1. Ga7P3Bi2Sb2 (R3m): MS1 (remark: doubtful: it includes the strain energy of another functional's geometry) enthalpy of formation -0.11 eV/atom
2. Cd2NH (R-3m): RPA@r2SCAN enthalpy of formation 0.58 eV/atom
3. Sr2GeO4 (P21/m): MS-B86bl enthalpy of formation -2.40 eV/atom
4. SnSi3Ge3C (Cm): optB86b-vdW (remark: doubtful: it includes the strain energy of another functional's geometry) enthalpy of formation 0.28 eV/atom
5. TaNbCSe2 (P3m1): rVV10 enthalpy of formation -0.76 eV/atom
6. Sr3PbSe4 (Pmmm): PET-MAD-S 1.6 (machine-learned potential) enthalpy of formation -1.97 eV/atom
7. LaHCl2 (P63/mmc): RPA@r2SCAN (remark: doubtful: it includes the strain energy of another functional's geometry) enthalpy of formation -2.02 eV/atom
8. Cu2CdGeS2Se2 (Fmm2): LDA (remark: doubtful: it includes the strain energy of another functional's geometry) enthalpy of formation -0.35 eV/atom
9. SrHfAs2O8 (P-3m1): r²SCAN enthalpy of formation -2.36 eV/atom
10. LaGaSe2 (R-3m): WC enthalpy of formation -1.32 eV/atom
11. TiCuGaAl (Pmmm): PET-MAD-S 1.6 (machine-learned potential) enthalpy of formation -0.41 eV/atom
12. Fe2Pt3Ni (C2/m): PET-OMat-S (machine-learned potential) enthalpy of formation -0.22 eV/atom